Simulation summary

Cu6HfSc5 (space group Cmmm, orthorhombic) by r²SCAN → DOS at E_F with SOC 0.59 per eV per atom, SOC-corrected cohesive energy 4.36 eV/atom
PtRhMn2 (space group I4/mmm, tetragonal) by r²SCAN → orbital-resolved DOS at E_F for Mn 3d (eV⁻¹ per Mn atom) 0.58, orbital-resolved DOS at E_F for Rh 4d (eV⁻¹ per Rh atom) 1.63, orbital-resolved DOS at E_F for Pt 5d (eV⁻¹ per Pt atom) 0.78
TaSnCrO6 (space group P-31c, trigonal) by r2SCAN+U → mean Bader effective charge Q_B of Cr 1.97 e, mean Bader effective charge Q_B of Sn 2.55 e, mean Bader effective charge Q_B of Ta 3.01 e, mean Bader effective charge Q_B of O -1.25 e
Al5Fe2Hf (space group I4/mmm, tetragonal) by r²SCAN → imaginary part of the dielectric constant due to interband transitions at 0.5 eV 48, imaginary part of the dielectric constant due to interband transitions at 0.75 eV 43, imaginary part of the dielectric constant due to interband transitions at 1 eV 33, imaginary part of the dielectric constant due to interband transitions at 1.25 eV 33, imaginary part of the dielectric constant due to interband transitions at 1.5 eV 28, imaginary part of the dielectric constant due to interband transitions at 2 eV 24
Ti6AuGa5 (space group Immm) by r²SCAN → electronic density of states at the Fermi level N(E_F) 0.45 per eV per atom
Sc4Ru3Ag (space group P4/mmm) by r²SCAN → mean Sc Bader volume 10.4 Å^3, mean Ru Bader volume 24.0 Å^3, mean Ag Bader volume 22.4 Å^3
GeCl2·2H2O (space group P21/c, monoclinic) by r2SCAN+rVV10 → NN O–H separation 0.97 Å, NN Ge–O separation 2.12 Å, NN Ge–Cl separation 2.31 Å
InAgLa2S5 (space group Cmc21, orthorhombic) by r²SCAN → mean Ag Bader volume 18.8 Å^3, mean La Bader volume 20.9 Å^3, mean In Bader volume 15.7 Å^3, mean S Bader volume 25.6 Å^3
NO4SCl (space group P21/c, monoclinic) by r2SCAN+rVV10 → NN N–O separation 1.08 Å, NN S–O separation 1.44 Å, NN S–Cl separation 2.12 Å
URb2Br5F (space group Cm, monoclinic) by r2SCAN+U → electron effective mass in a direction tilted 9 degrees from the a axis 12 m_e, electron effective mass at 9° from the normal to the ab plane 16 m_e, effective electron mass in the b direction 26 m_e
In2Au8Y (space group C2/m, monoclinic) by r²SCAN → L* (CIELAB colour) 88, CIELAB a* (+ red, − green) -1, colour coordinate b* 6, chroma C* 6
GaMnFe2 (space group Immm, orthorhombic) by r²SCAN → average volume per atom 12.8 Å3/atom
TiRbSbO4 (space group P21/m, monoclinic) by r2SCAN + spin-orbit coupling → valence-band spin-splitting energy 0.00 meV, spin-splitting parameter α of the valence band 0.00 eV Å, magnitude of the conduction-band spin splitting 0.00 meV, CB spin-splitting coefficient α 0.00 eV Å
Ir2LaSi (space group I41/amd, tetragonal) by r²SCAN → L* (CIELAB colour) 78, CIELAB a* (+ red, − green) -1, colour coordinate b* 2, chroma C* 3
Al4Ga5Zn2 (space group P-1, triclinic) by r²SCAN → imaginary part of the dielectric constant due to interband transitions at 3 eV 5.5, imaginary part of the dielectric constant due to interband transitions at 5 eV 1.0
Eu2MgIrO6 (space group P21/c) by r²SCAN → NN Ir–O separation 1.97 Å, NN Mg–O separation 2.03 Å, NN Eu–O separation 2.35 Å
CsKSrI4 (space group I4mm) by r2SCAN shifted to the HSE06 gap + spin-orbit coupling → index of refraction at 589 nm for light polarized perpendicular to the c-axis 1.78, index of refraction along c at a wavelength of 589 nm 1.80
CuS2O5 (space group C2/c, monoclinic) by r2SCAN+rVV10 → m_h* (3° from c) 1.1 m_e, hole effective mass along [010] 11 m_e, m_h at 3° to the (100) plane normal 12 m_e
NaCoSeS (space group R3m) by r²SCAN → formation energy per atom -0.74 eV/atom
RuMoLaP2 (space group I-4m2, tetragonal) by r²SCAN → Mo quadrupolar coupling constant C_Q (absolute value) 5.18 MHz, highest NQR transition frequency for Mo 1.55 MHz, Ru-site V_zz 8.77 ×10²¹ V/m², electric field gradient asymmetry η at the ruthenium nucleus 0.00, Ru quadrupolar coupling constant C_Q (absolute value) 97.5 MHz, highest NQR transition frequency for Ru 29.3 MHz
Zn4LaSi3 (space group P4/mmm, tetragonal) by r²SCAN → width of the photon-energy range with hyperbolic dispersion 0.00 eV, average imaginary part of the interband relative permittivity (800–2500 nm) 35
MgAu12Al6 (space group R-3) by r²SCAN → reflectance at 450 nm 64 %, reflectance at 550 nm 68 %, reflectance at 633 nm 71 %, reflectance at 650 nm 71 %
AuLi7N2 (space group Cmmm, orthorhombic) by r2SCAN shifted to the HSE06 gap → calculated absorption threshold measured from the band-gap energy 0.03 eV, direct absorption edge (α = 10 μm⁻¹) 1.35 eV, optical absorption coefficient for vertical transitions at a wavelength of 589 nm 25 per μm, ideal PCE at 0.5 μm absorber thickness (direct transitions only) 5.7 %
VAgCl5 (space group C2/c, monoclinic) by r2SCAN+U+rVV10 → NN V–Cl separation 2.13 Å, NN Ag–Cl separation 2.37 Å